Computed values

| Compound | Space group | Case | Method | Average volume per atom [Å3/atom] |
|---|---|---|---|---|
| hexagonal Os₄BeB₇ | P6₃mc | no spin | r2SCAN | 9.2 |